DFT-r2SCAN predicts that Lu4Te2SeS (space group P2/m) has a bulk modulus of 80 GPa.
SevenNet-0+D3(BJ) (machine-learned potential) gives Ba$_2$ZnCdO$_2$S$_2$ (space group Cm, No. 8) a bulk modulus of 56 GPa.
MACE-MPA-0 (machine-learned potential) predicts that La$_2$Ni$_2$GeSi (space group P$\bar{6}$m2, No. 187) has a bulk modulus of 76 GPa.
MACE-MPA-0 (machine-learned potential) predicts that Np$_2$TaRh$_9$ (space group P$\bar{3}$m1, No. 164) has a bulk modulus of 224 GPa.
PET-MAD-S 1.6 (machine-learned potential) gives MgSc5Pt4 (space group P4/mmm) a bulk modulus of 91 GPa.
PET-MAD-S 1.6 (machine-learned potential) predicts that Sc$_4$ZrN$_5$ (space group Immm, No. 71) has a bulk modulus of 206 GPa.
MACE-MPA-0 (machine-learned potential) predicts that Co$_4$Pt$_5$Cu (space group P4/mmm, No. 123) has a bulk modulus of 225 GPa.
DFT-r2SCAN predicts that Cd$_2$SnGePSb$_3$ (space group P1, No. 1) has a bulk modulus of 49 GPa.